When an O vacancy with added N near the interface of amorphous HfO2 on amorphous InGa3Zn2O8 (2.0 Å into the amorphous HfO2 from interface 1) is calculated with HISS (remark: one site in one model; includes a wider rearrangement of the stack; not checked against measurements), the energy required to remove the N atom to a free neutral atom at fixed defect charge +1 is 4.30 eV.
We ran HISS on V_O with added N near the a-Al$_2$O$_3$/a-InGa$_3$Zn$_2$O$_8$ interface (0.3 Å into the a-InGa$_3$Zn$_2$O$_8$ from interface 1) (remark: one site in one model; includes a wider rearrangement of the stack; a lower structure may be missing; not checked against measurements) and found that its energy required to remove the N atom to a free neutral atom at fixed defect charge +2 is 2.07 eV and its dissociation energy for release of a free N atom, E$_F$ = E$_{VBM}$ of a-InGa$_3$Zn$_2$O$_8$ is 6.20 eV.